Compound; Space group; Case; Functional; Longitudinal modulus, as AMSET was given it [GPa]
ilmenite-type CuVO3; R-3; -; strained cells' stresses (r2SCAN+U); 188
TaBa₃Sb₃O; #62; -; strained cells' stresses (r2SCAN+rVV10); 40
Mg₃K₂SiP₄; #21; -; strained cells' stresses (r2SCAN); 48
SrSn3Se4; Pm; -; strained cells' stresses (r2SCAN+rVV10); 59
BeNaAs; #194; temperature: 900, bands: hse06, carriers: holes, doping: 19; strained cells' stresses (r2SCAN+rVV10); 101
antimony phosphate; #11; -; strained cells' stresses (r2SCAN+rVV10); 79
AlCu₂BSe₄; #82; -; strained cells' stresses (r2SCAN+rVV10); 140
ordered Mg₀.₅Hg₀.₂₅Cd₀.₂₅Se; #121; -; strained cells' stresses (r2SCAN+rVV10); 73
InSbSe; #62; temperature: 600, bands: hse06, carriers: holes, doping: 19; strained cells' stresses (r2SCAN+rVV10); 42
ordered In₀.₅Ga₁.₅O₃; #146; temperature: 900, bands: hse06, carriers: electrons, doping: 19; strained cells' stresses (r2SCAN); 331
Ga₄GeSb₂Te; #121; temperature: 600, bands: hse06, carriers: electrons, doping: 19; strained cells' stresses (r2SCAN+rVV10); 101
AuSrO₂; #12; temperature: 300, carriers: electrons, doping: 19; DFT-r2SCAN; 139
PbSnO3; R-3; -; strained cells' stresses (r2SCAN+rVV10); 86
ordered PbSe₀.₅S₀.₅; #166; -; strained cells' stresses (r2SCAN); 95
SrCa(O2)2; C2; -; strained cells' stresses (r2SCAN+rVV10); 139
RuTeSe; #198; -; strained cells' stresses (r2SCAN); 251
α-KNO3; Pnma; temperature: 300, bands: hse06, carriers: holes, doping: 19; strained cells' stresses (r2SCAN+rVV10); 36
ZrCu₂Se₃; #12; temperature: 600, carriers: electrons, doping: 19; strained cells' stresses (r2SCAN+rVV10); 91
MgSiAsP; I212121; -; strained cells' stresses (r2SCAN); 120
chalcopyrite BeGeP₂; -; -; strained cells' stresses (r2SCAN+rVV10); 188
Au₂BaP₄; #70; -; strained cells' stresses (r2SCAN); 67
ditellurium pentoxide; #4; -; strained cells' stresses (r2SCAN); 112
CdAg₂SiSe₄; #121; -; strained cells' stresses (r2SCAN); 74
CuAu-I ordered In₀.₅Ga₀.₅As; -; -; strained cells' stresses (r2SCAN+rVV10); 114
GaLiTeS; #33; temperature: 600, bands: hse06, carriers: electrons, doping: 19; strained cells' stresses (r2SCAN); 59
Sc₂YN₃; #164; -; strained cells' stresses (r2SCAN); 391
AgLaOSe; #129; -; strained cells' stresses (r2SCAN); 123
Ga₂SiS; #122; temperature: 600, carriers: electrons, doping: 19; DFT-r2SCAN; 123
chalcopyrite BeSiAs2; I-42d; -; strained cells' stresses (r2SCAN); 169
Sr3Co(CN)3; P63/m; -; strained cells' stresses (r2SCAN); 104
ordered MgGe₀.₅Si₀.₅P₂; #82; -; strained cells' stresses (r2SCAN); 124
ZrGeTe₄; #36; -; strained cells' stresses (r2SCAN+rVV10); 55